Computed values

* cubic boron arsenide, Cr-for-B substitution, neutral defect with 3 unpaired electrons: r²SCAN (remark: rough, as an atom is too loosely held to be harmonic) radial force constant of the shortest Cr–As pair 13.5 eV/Å², radial force constant kr between Cr and each of the 2nd to 4th closest neighbouring As atoms 12.3 eV/Å²
* Si (silicon), Zn–Li complex (Zn_Si–Li_i), lowest-energy configuration for each charge state: HSE trace of the relaxation volume tensor for q = -1, EF at the VBM 7.5 Å^3, relaxation volume ΔV_rel of the -1 charge state, Fermi energy at the conduction band edge 10.3 Å^3, strain derivative of the defect formation energy, dE_f/dε, for biaxial tension in the (001) plane, q = -1, EF at the VBM -57 meV/%, rate of change of the formation energy with uniaxial-stress tensile strain along [110], q = -1, Fermi energy at the valence band edge, lowest value over orientations -33 meV/%, maximum strain derivative of the defect formation energy over orientations, uniaxial tension along [110], charge state -1, Fermi level at the VBM -21 meV/%
* wurtzite AlN (space group P63mc), Er on Al's site, neutral, 1e20 defects/cm³: r²SCAN + T-matrix and Boltzmann transport (remark: this method missed its lab check) mode-averaged phonon-defect scattering rate at ν = 2 THz 12 ns⁻¹, mode-averaged phonon-defect scattering rate at ν = 3 THz 640 ns⁻¹, mode-averaged phonon-defect scattering rate at ν = 4 THz 210 ns⁻¹, mode-averaged phonon-defect scattering rate at ν = 6 THz 82 ns⁻¹, mode-averaged phonon-defect scattering rate at ν = 8 THz 88 ns⁻¹, mode-averaged phonon-defect scattering rate at ν = 12 THz 82 ns⁻¹
* first intermediate in the aqueous cleavage of the Ge-Cl bond of Ge(OH)3-Cl by water, 3 further explicit waters, in pure water, associative path; at this point: adduct: ωB97M-V/SMD//B3LYP-D4 bond order (Wiberg) of the Ge–Cl linkage to the departing fragment 0.60, IAO atomic charge at the Ge centre 1.62 e, charge of the departing Cl atom in the intrinsic atomic orbital basis -0.52 e
* x = 1.75 composition of a-SiOₓ modeled by Si40O70, one H2O molecule, most favorable site in one cell, center to nearest glass atom 2.71 Å before insertion, shortest contact after insertion 2.06 Å for H–O: r²SCAN+rVV10 (remark: not checked against measurements; the glass is a bond-switching model) incorporation energy relative to the isolated gas species (negative if bound) -0.70 eV, ZPE correction to E_sol 0.10 eV
* Ir (space group Fm-3m), in tension along [100], other stresses relaxed: r²SCAN minimum eigenvalue of the acoustic tensor at 10% tensile strain 131.4 GPa
* clean TiN(100) versus amorphous SiO2 with a surface OH density of 4.1 per nm², initial uptake of MoCl5 after the inhibitor trimethoxy(phenyl)silane (100 Pa; a full layer wherever it stays), precursor partial pressure 10 Pa: transition-state theory on optB88-vdW//r²SCAN+rVV10 (no better than guessing on published processes) (remark: r2SCAN+rVV10 missed its lab check on sticking probabilities; first steps on ideal surfaces, not a film's selectivity; one patch of a glass that a learned potential made; the slab has a lower form; this approach missed its lab check on selectivity) log10 of the uptake rate on TiN(100) over that on SiO2 at 250 °C 5.6
* amorphous SiO2 slab bearing 4.1 OH per square nanometer of surface, band of the Si-H stretch of SiH2 bonded to two O (2 modes per cell) at the reacting site after the step O-H* + O-SiH3* → (O)2SiH2* + H2 (earlier: SiH3(NiPr2) binds at O-H and loses NiPr2 as HNiPr2), simulation cell of 1.5 nm²: GGA-PBEsol (remark: not checked against measurements; one small patch, and a learned potential made the glass; the product may have lower forms; rough, from few k-points) sum of the two in-plane components of the infrared intensity per cell 210 km/mol
* zinc-blende SiGe (space group F-43m), Ru on Si's site, an ordered alloy, in its lowest form at each charge: DD-r²SCAN (remark: the same atoms are lower as another defect; not checked against measurements) trace of the relaxation volume tensor for q = -1, EF at the VBM 0.0 Å^3, relaxation volume ΔV_rel of the -1 charge state, Fermi energy at the conduction band edge 2.6 Å^3, minimum dE_f/dε over defect orientations for biaxial tensile strain in the (001) plane, q = -1, EF at the VBM -38 meV/%, upper bound over defect orientations of the formation energy change per unit tensile biaxial strain in the (001) plane, charge -1, Fermi level at VBM 19 meV/%, rate of change of the formation energy with uniaxial-stress tensile strain along [110], q = -1, Fermi energy at the valence band edge, lowest value over orientations -59 meV/%, maximum strain derivative of the defect formation energy over orientations, uniaxial tension along [110], charge state -1, Fermi level at the VBM 22 meV/%
* initially bare amorphous Al2O3 surface at an adsorbed HF coverage of 14.4 nm⁻², cell area 1.11 nm²: r²SCAN+rVV10 (remark: a rebuilt layer, which a real surface needn't reach; one patch of a glass that a learned potential made; the slab may be too thin) average Bader charge, before surface modification, on surface O atoms that receive 1 added H -1.71 e, average Bader charge on surface O atoms with 1 added H, after surface modification -1.50 e, mean O–Al back-bond length before modification, for back bonds that stay intact, surface O bonded to 1 of the added H 1.767 Å, ⟨d(O–Al)⟩ of the intact back bonds after modification for surface O bonded to 1 of the added H atoms 1.853 Å
* CHNCHC on Co/Si-terminated CoSi(100): rev-vdW-DF2 (remark: this method missed its lab check) formation energy w.r.t. CH4(g) + NH3(g) + H2(g) 4.42 eV
* InGaZnO4 (IGZO) (space group #10), Sn–vacancy complex (Sn_Ga–V_Zn), Ga and Zn ordered in rows, charge 0, spin 1/2, about C1 symmetry, nucleus: Ga with 5 O at 1.86 to 2.18 Å, 4.46 Å from the atom with the most spin: HSE (remark: this charge is never the stable one) nuclear quadrupole coupling constant (NQCC) of gallium-69 16.1 MHz, EFG asymmetry parameter η 0.22, ∫(ρ↑ − ρ↓) dV over the atom's Voronoi cell 0.000 electrons
* amorphous Ga-Zn oxide (Ga:Zn = 2:1), H atom (neighbours Ga at 1.60 Å (which has 3 O), Ga at 2.00 Å (3 O); nearest O at 2.62 and 2.83 Å) at an O vacancy holding one H (charge 0; as H on metal; the missing O was bonded to 3 Ga; nearest metals Ga at 1.6 Å, Ga at 2.1 Å, Ga at 2.1 Å, Zn at 3.4 Å and Ga at 3.5 Å): r²SCAN (remark: a learned potential made the glass; this form is never the stable one in HSE06) s-projected atomic spin population (PAW sphere) 0.019 electrons
* an isolated pair of neutral H and Sr atoms, lowest electronic state found, head-on collision, by centre-of-mass energy: scalar-relativistic CCSD(T) (remark: not checked against measurements; less sure, as one determinant describes the pair poorly) apsis of the collision at 30 eV 0.775 Å
* WCl5/W(110), clean surface, not dissociated, surface concentration 0.88E14 cm-2: r²SCAN+rVV10 (remark: at best metastable, as a reacted form is lower in r2SCAN+rVV10) minimum Cl-W distance between adsorbate Cl and surface W 2.43 Å, shortest bond from adsorbed W to substrate W 2.62 Å, largest Δr(W–Cl) upon adsorption 0.321 Å
* monoclinic HfO2(010) between TiN(001) electrodes with 3.7 more O per nm², Hf atom (bonded to 6 O at 2.04 to 2.16 Å; 3.4 Å into the monoclinic HfO2(010) from the electrode's outer plane) in a stack: r²SCAN ΔSCF (remark: atoms' shifts narrowly missed their lab check; one small model of the interface; a final state screened by an electron from the metal, up to 1 eV under the poorly screened one; the oxide's binding energies are probably too high) ΔEB(Hf 4f) relative to HfF4 vapor (solid referred to the Fermi level, vapor to the vacuum level) -8.32 eV
* isolated neutral Mg–Ca atom pair, lowest state found, φ defined by V(r) = (Z_1Z_2e²/4πε_0r)φ(r): scalar-relativistic r²SCAN (remark: not checked against measurements) screening function Φ(R = 0.4 Å) 0.130, screening function Φ(R = 0.45 Å) 0.106, screening function Φ(R = 0.5 Å) 0.0862, screening function Φ(R = 0.6 Å) 0.0597, screening function Φ(R = 0.7 Å) 0.0438, screening function Φ(R = 0.8 Å) 0.0338
* CaSnO3 crystallized in a perovskite lattice, stress-free Pnma structure, pseudocubic axes a ≤ b ≤ c, single domain, 0 K, constant strain: r²SCAN+rVV10 with PBEsol's Born charges and ε∞ static k-value in the a direction 20.5, zero-frequency dielectric constant for E ∥ b 14.1, static dielectric constant along c 14.1
* monoclinic hafnia, F–vacancy complex (F_O–V_O), O sites with 4 Hf ligands, mean bond length 2.20 Å, and 3 Hf ligands, mean bond length 2.08 Å, net spin moment 0 μB when the charge is +1 and 1 μB when it is 0: HSE configuration coordinate displacement ΔQ for the +1/0 transition 2.42 amu^½ Å, maximum displacement of any atom between the q = +1 and q = 0 geometries 0.12 Å
* Ti(NMe2)4 adsorbed on a free monolayer of WSe2, not dissociated, surface concentration 0.66E14 cm-2: r²SCAN+rVV10 minimum non-bonding separation of adsorbate H from surface Se 2.85 Å, largest Δr(Ti–N) upon adsorption -0.017 Å
* gas-phase reaction InH2(SiH3) → InH + SiH4: ωB97M-V//PBE0-D3(BJ) (remark: not checked against measurements) ΔH‡_298K for a single step 144.9 kJ/mol, single-step barrier height in Gibbs free energy at 298 K and 1 bar 154 kJ/mol, single-step barrier height in Gibbs free energy at 500 K and 1 bar 160 kJ/mol, single-step barrier height in Gibbs free energy at 700 K and 1 bar 166 kJ/mol
* dissociative ionization of gaseous (SiH3)2O to SiH3⁺ + SiH3O + 2e⁻ by electron impact: PBE0-D3(BJ)//ωB97X-D3(BJ) (remark: not checked against measurements) 0 K thermochemical threshold energy 13.43 eV
* α-germanium monotelluride, Mn in an interstitial position: r²SCAN+rVV10 shortest Mn–Te bond length, q = +2 2.69 Å, shortest Mn–Te bond length, q = +1 2.70 Å
* BN (boron nitride) (space group #216), B interstitial, charge +1, atom: B with 1 B at 1.43 Å and 2 N at 1.43 Å, part of the defect: HSE06 ΔSCF on r²SCAN geometries (remark: such values missed their lab check, which had only other elements) B 1s core-level shift relative to the perfect crystal -0.76 eV
* freestanding Hf0.5Zr0.5O2 membrane with (001) faces and 6 cation layers, derived from the monoclinic P21/c polymorph, interleaved Hf and Zr planes, each face modified by 1 replacement(s) of one O with 2 Cl per 27 Å² cell: one-shot HSE06 on r²SCAN+rVV10 orbitals and geometries (remark: not checked against measurements; the k-mesh can miss a band edge) EEA from the bulk CB edge on the high-vacuum-level side of the film 3.83 eV, χ (bulk CBM, lower-E_vac side) 3.42 eV
* reaction Al(N(CH3)2)2(iPr-amd)* → Al(N(CH3)2)2* + iPr-amd* on Al/Co-terminated CoAl(110), iPr-amd: N,N'-diisopropylacetamidinate: r²SCAN+rVV10//rev-vdW-DF2 (remark: this method puts whole depositions too far uphill; the slab's lower magnetic state isn't used) surface reaction energy ΔE, each adsorbate in its own cell -0.68 eV
* reaction in water of the HF2⁻ anion with the silicon nitride model compound Si(NH2)3-N(SiH3)2 to break the Si–N bond, microsolvated by 3 extra waters, 1 mol/L etchant, associative route: ωB97M-V/SMD//B3LYP-D4 (remark: this method missed its lab check; probably overstates the barrier, as another protonated group would leave first; ωB97M-V's Si-N barriers are far below those from measured etch rates) gas-phase electronic energy component of the Gibbs free energy of activation at 25 °C 61.0 kJ/mol, continuum solvation component of the Gibbs free energy barrier at 25 °C 37.8 kJ/mol, ΔZPVE term in ΔG‡ (25 °C) -10.3 kJ/mol, thermal enthalpy component of the free energy barrier at 25 °C 0.7 kJ/mol, −TΔS contribution to ΔG‡ at 25 °C -2.7 kJ/mol
* CH2NC(CH3)NC(ads) → CHNC(CH3)NC(ads) + H(ads) on the Ni(111) surface: RPBE//rev-vdW-DF2 activation energy from the adsorbed reactant 0.67 eV
* gas-phase dissociative ionization e⁻ + SbH2(NHMe) → SbH(NHMe) + H⁺ + 2 e⁻: r²SCAN-D4//ωB97X-D3(BJ) (remark: not checked against measurements) 0 K thermochemical threshold energy 16.20 eV
* gaseous IrH(PF3)2⁻, doublet, anion of: hydridobis(trifluorophosphine)iridium: ωB97X-D3(BJ) lowest Hirshfeld spin population on one trifluorophosphine ligand 0.11, highest Hirshfeld spin population on one trifluorophosphine ligand 0.17
* reaction Mo((CH3)3CN)2(N(CH3)2)2* → Mo((CH3)3CN)2(N(CH3)2)* + N(CH3)2* on Mo(110) precovered with 4.6 NH per nm², A = 1.75 nm²: harmonic transition-state theory on rev-vdW-DF2 (remark: this method missed its lab check on clean surfaces' barriers; may be too fast, as any rise to the separated fragments isn't counted) log10 of the forward rate constant in s⁻¹ at 200 °C 8.8, log10 of the forward rate constant in s⁻¹ at 300 °C 9.6, log10 of the forward rate constant in s⁻¹ at 400 °C 10.1, log10(reaction probability per collision from the gas) at 300 °C, site blocking by the layer ignored 0.0
* MoP2 (molybdenum diphosphide) (space group #36), DFT-r2SCAN optimised structure, a0 < c0 < b0: LAK + Boltzmann transport with a constant relaxation time (remark: the same calculation in r2SCAN missed its lab check on Hall coefficients for a constant mean free path; a component's sign depends on the scattering that is assumed; so anisotropic that a polycrystal's value can lie far from the mean) ordinary RH (B ∥ a, B → 0, 295 K) -32.6 ×10⁻¹⁰ m³/C, low-field ordinary Hall constant at 295 K for a field applied along the b direction (positive if hole-like) -10.5 ×10⁻¹⁰ m³/C, ordinary Hall resistivity per unit field ρH/B at 295 K for weak B along c (negative for electron-like conduction) -33.6 ×10⁻¹⁰ m³/C, orientationally averaged weak-field ordinary Hall coefficient at 295 K -25.6 ×10⁻¹⁰ m³/C